{"compound": "Sc3GaN4", "space_group": "C2/m", "system": "Si substituting for Ga, 1 in 4", "method": "r²SCAN+SOC", "calculated largest spacing between adjacent energy levels near the Fermi level [eV]": 0.958, "calculated energy separation between the highest filled and lowest empty states [eV]": 0.000}